Calculated properties

PbO2 in Pnma, Pt substituting for Pb, 1 in 8 by HSE06 hybrid DFT (remark: doubtful: the average over energy may be far from the value at the Fermi level itself, and can even change the other way) => N(E) within ~0.4 eV of E_F 0.023 states/eV per atom
Ti3Se4 in P63/m, hexagonal, substitutional N impurity at the Se site (N_{Se}) (6-fold site), 1/16 substitution by GGA-PBEsol (remark: doubtful: the average over energy may be far from the value at the Fermi level itself, and can even change the other way) => N(E) within ~0.4 eV of E_F 0.568 states/eV per atom
Ca2Ir4CuGe3 in C222, Al substituting for Ge (4-fold site), 1 in 9 by r2SCAN meta-GGA => N(E) within ~0.4 eV of E_F 0.358 states/eV per atom
Sn3TeSe3 in P21/m, monoclinic, neutral Se vacancy (V_{Se}) (4-fold site), supercell size: 28 atoms by r2SCAN meta-GGA => N(E) within ~0.4 eV of E_F 0.313 states/eV per atom
SrNiCu2 in R3m, neutral Sr vacancy, 32-atom cell by GGA-PBEsol => N(E) within ~0.4 eV of E_F 0.515 states/eV per atom
CaPd7 in Fm-3m, neutral Pd vacancy (next to 2 Ca and 10 Pd), 32-atom cell by optB88-vdW => N(E) within ~0.4 eV of E_F 1.138 states/eV per atom
Co2AlSi2 in P-3m1, trigonal, substitutional Be impurity at the Si site (Be_{Si}), x_Be = 8.33% by GGA-PBEsol => N(E) within ~0.4 eV of E_F 0.431 states/eV per atom
Ba6RhPd2Au in R3, rhombohedral, neutral Pd vacancy (V_{Pd}) (next to 6 Ba and 1 Rh), supercell size: 30 atoms by r2SCAN meta-GGA => N(E) within ~0.4 eV of E_F 0.622 states/eV per atom
BaNiSb in P213, cubic by MS0 => N(E) within ~0.4 eV of E_F 0.604 states/eV per atom
Ru2IrNiAl4 in R-3m, neutral Al vacancy (14-fold site), 32-atom cell by r2SCAN meta-GGA => N(E) within ~0.4 eV of E_F 0.315 states/eV per atom
HfTi5AlC3 in R3m by r2SCAN meta-GGA => N(E) within ~0.4 eV of E_F 0.466 states/eV per atom
YMnGe in Pnma, orthorhombic, substitutional Fe impurity at the Mn site (Fe_{Mn}), 1/8 substitution by HSE06 hybrid DFT => N(E) within ~0.4 eV of E_F 0.449 states/eV per atom, total magnetization of the cell 0.045 μB, maximum local spin moment 4.069 μB
Zr3Au3Cu2 in P-62m, hexagonal, substitutional Sc impurity at the Zr site (Sc_{Zr}), 1/9 substitution by rev-vdW-DF2 => N(E) within ~0.4 eV of E_F 0.874 states/eV per atom
Pt2Sn3 in R-3c, Pb substituting for Sn, 1 in 18 by GGA-PBEsol => N(E) within ~0.4 eV of E_F 0.424 states/eV per atom
Fe3Pt4Ni in Pmma, Cu substituting for Fe (site 2 of 3), 1 in 12 by r2SCAN meta-GGA (remark: doubtful: the cells may differ in a second way, such as a distortion that only some of them made, so their differences needn't come from the stated change) => N(E) within ~0.4 eV of E_F 0.583 states/eV per atom
Ti2Ni9Sb in P4/mmm, neutral B interstitial, 48-atom cell by GGA-PBEsol => N(E) within ~0.4 eV of E_F 0.493 states/eV per atom